Within r2SCAN+Gutzwiller, MoH2 in Fm-3m, cubic is found to have a quasiparticle mass renormalisation m*/m_DFT within the Gutzwiller approximation (GA) of 1.06, a Gutzwiller linear specific-heat coefficient γ per f.u. of 2.7 mJ/(mol K²) and a single-axis root-mean-square local moment of the most magnetic atom in the Gutzwiller approximation of 1.68 μB.